Computed values

## β-gallium(III) oxide, Al on the Ga site (AlGa), charge 0, on the Ga site with 6 O at 1.94 to 2.07 Å, atom: Ga with 6 O at 1.93 to 2.09 Å, 3.0 Å from the defect
r2SCAN ΔSCF results
remark: such values missed their lab check, which had only other elements
gallium 2p core-electron binding energy minus its value at the same site in the defect-free lattice: 0.03 eV
Ga 2p BE shift referenced to the mean over Ga sites in the pristine host: -0.01 eV
Ga 2p initial-state CLS vs. the equivalent site in defect-free bulk: 0.03 eV
screening contribution to the Ga 2p binding-energy shift with respect to the corresponding site in the pristine crystal: 0.00 eV

## gas-phase abstraction Cu(iPr-amd) + OH → Cu(CH3CH(CH3)NC(CH2)NCH(CH3)CH3) + H2O, iPr-amd: N,N'-diisopropylacetamidinate
ωB97M-V//ωB97X-D3(BJ) results
remark: this method missed its lab check on activation energies
enthalpy of activation at 298 K (doublet pathway, from separated reactants): -57.8 kJ/mol

## gaseous ReCl4
ωB97M-V//PBE0-D3(BJ) results
remark: a ground state's spin is unsure
energy of the doublet relative to the quartet: 18.1 kJ/mol

## isolated Ti adatom on a free-standing β-As monolayer
r2SCAN+rVV10 results
remark: depends on the cell's size; such values missed their lab check
ε(+1/0) − Ev: 0.12 eV
Ec − ε(+1/0): 1.80 eV
vacuum-referenced (+1/0) charge transition level: -5.54 eV

## the reaction Ru(EtCp)(dmpd)* + O* → Ru(EtCp)* + CH3C(CH2)CHC(CH3)CH2O* on Ru(0001), dmpd: 2,4-dimethylpentadienyl
harmonic transition-state theory on r2SCAN+rVV10//rev-vdW-DF2 results
remark: the same calculation in rev-vdW-DF2 missed its lab check on barriers; the path may rise further; a lower path, on which other bonds change too, may exist; only an estimate, as no saddle converged
common logarithm of the rate constant of the back reaction in s⁻¹ per site, at 300 °C and unit coverages: -14.8

## unsupported 5-cation-layer HfO₂ (011) slab cleaved from the antipolar Pbca phase, indexed on a 10.0 × 5.2 × 5.0 Å cell, bare
one-shot HSE06 on r2SCAN+rVV10 orbitals and geometries results
remark: not checked against measurements; it may have no barrier to the lower form; only metastable
specific surface energy (mean of both faces): 1.80 J m-2
excess energy over the monoclinic bulk crystal (space group P21/c): 868.1 meV per cation

## dried amorphous SiO2, with strained, exposed Si and 1.4 free OH per nm², F atom (in F5W; bonded to W; one of 5 alike) of reacted WF6 (split into F5W (on O) and F (on Si)), coverage 0.69 per nm²
r2SCAN+rVV10 results
remark: one small patch, and a learned potential made the glass; the surface is metastable, as it has a lower form; other products may be lower
r(F-W): 1.84 Å
vertical position with respect to the top non-H surface atom prior to adsorption: 1.7 Å

## wurtzite GaN (space group P63mc), interstitial W, net spin 1 μB at charge +3 and 2 μB at charge +2, in a metastable form at charge +2
HISS results
remark: such values missed their lab check
PL FWHM (0 K, electron capture, initial charge +3): 0.33 eV
spectral width of the emission at T = 0 K (h⁺ capture, initial q = +2): 0.37 eV

## gaseous NbCl5(PMe3)
PBE0-D3(BJ) results
shortest Nb-Cl bond in the coordination sphere of the central atom: 2.288 Å
maximum centre–ligand Nb–Cl bond distance: 2.342 Å
distance from the central Nb to the ligand P atom: 2.696 Å
IAO charge on the central Nb: 1.22 e
net atomic charge of the central niobium atom by Bader partitioning: 2.42 e

## amorphous In-Ga oxide (In:Ga = 1:2), O atom (bonded to 2 In and 1 Ga at 1.85 to 2.09 Å), defect-free, quenched sample 2
LAK on r2SCAN geometries results
remark: such values missed their lab check; a learned potential made the glass
¹⁷O QCC (C_Q): 5.93 MHz

## reaction Ru(C6H6)(chd)* → Ru(cyclo[CH2CHCHCHCHCH])(C6H6)* + H* on Al-terminated RuAl(100), chd: 1,3-cyclohexadiene
optB88-vdW//rev-vdW-DF2 results
remark: the same calculation in rev-vdW-DF2 missed its lab check; the barrier may be too low, as DFT didn't follow the whole path
activation energy from the adsorbed reactant: 0.80 eV
transition-state energy relative to the gas-phase reactant: 0.05 eV

## 2H-MoS2 (space group P63/mmc), Er on Mo's site, in the growth that favours it most, with chemical potentials relative to the elements of -5.88 eV for Er and -2.92 eV for Mo
r2SCAN+rVV10 with HSE06 band edges results
remark: an unsure finite-size correction; the guest's 4f shell is frozen; not checked against measurements
energy of formation for net charge -3 with the electron chemical potential at the VBM: 6.21 eV